Computed values

PBEsol on HSE06 geometries run on beta-gallia, complex of a substitutional Zr impurity at the Ga site and a substitutional Zn impurity at the Ga site (ZrGa–ZnGa), charge +1, spin 1/2, on the Ga site with 4 O at a mean 1.84 Å and the Ga site with 6 O at a mean 2.00 Å, about C1 symmetry, nucleus: Zn with 4 O at 1.90 to 1.98 Å, part of the defect, 1.98 Å from the atom with the most spin (remark: the isotropic part lacks core polarization) finished: isotropic ⁶⁷Zn hyperfine coupling a = -10.2 MHz, axial ⁶⁷Zn hyperfine coupling b (A∥ = a + 2b) = -2.07 MHz
r2SCAN on HSE06 geometries run on wurtzite ZnO (P63mc), Na on Zn's site next to Na on Zn's site, charge -1, spin 1/2, about Cs symmetry, nucleus: Zn with 4 O at 1.93 to 2.00 Å, 4.59 Å from the atom with the most spin, mean of 2 alike (remark: the isotropic part lacks core polarization) finished: isotropic ⁶⁷Zn hyperfine coupling a = -3.40 MHz, axial ⁶⁷Zn hyperfine coupling b (A∥ = a + 2b) = 0.53 MHz